Calculated properties

Task: estimate the HSE06 ΔSCF on r2SCAN+rVV10 geometries result for a surface Zn atom (bonded to 3 O, and to O of the adsorbate; 1.4 Å below the adsorbate-free surface's top heavy atom; one of 2 alike) beside the adsorbed product of the step OH* + HCOOH → O2CH* + H2O on (0001)-oriented wurtzite-phase ZnO, surface-hydroxylated to 5.6 bridging OH groups/nm² (at a coverage of 0.92/nm²) (remark: the slab has an unscreened polarization field; the slab's own field lowers the top's lines by roughly 0.2 eV against the substrate's; the product may have lower forms).
Answer: core-level Zn 2p3/2 binding-energy shift (relative to the substrate's own line) 0.25 eV